rhombohedral LaAlO₃ (R-3c, rhombohedral), complex of O-site N and a missing O atom, charge +1, atom: Al with 4 O at 1.79 to 1.91 Å and 1 N at 1.86 Å, 1.9 Å from the defect / r2SCAN / Bader charge of Al (ground state) 2.46 e / change in the Bader charge of Al (from the perfect crystal) -0.06 e
hydroxyl-covered monoclinic ZrO₂(001) with a bridging OH density of 7.5 × 10¹⁴ cm⁻², Al atom (in AlCl2; bonded to 2 Cl, and to 3 O of the surface) of the adsorbed product of the step O-H* + AlCl3 → O-AlCl2* + HCl, adsorption density 0.93 nm⁻² / r²SCAN on r²SCAN+rVV10 geometries (remark: the product may have lower forms) / Bader charge of Al (ground state) 2.46 e / Bader charge of Al (with the core hole, counting its charge) 2.78 e / adsorbate's gain of Bader electrons with the core hole (which overstates the charge transfer) 0.35
bare amorphous Al2O3, surface Al atom (bonded to 3 O, and to Cl of the adsorbate; 0.5 Å below the adsorbate-free surface's top heavy atom) beside intact adsorbed AlCl3, coverage 0.90 per nm² / r²SCAN on r²SCAN+rVV10 geometries (remark: one small patch, and a learned potential made the glass; partly dissociated, with a bond stretched by over 18%; a bond of the surface opens) / Bader charge of Al (ground state) 2.46 e / Bader charge of Al (with the core hole, counting its charge) 2.85 e